{"formula": "rhombohedral Ag₂Cu₃", "sg": "R3̄m", "case": "(101̄1) slab, 9.4 Å film", "xc": "r2SCAN+SOC", "density of electronic states g(E) within roughly 0.2 eV on either side of the Fermi level [states/eV per atom]": 0.270}
{"formula": "tetragonal CaZn₃Al", "sg": "I4mm", "case": "(100) slab, 10.4 Å film", "xc": "SOGGA", "remark": "doubtful: it includes the strain energy of another functional's geometry", "surface energy γ [J/m2]": 1.11}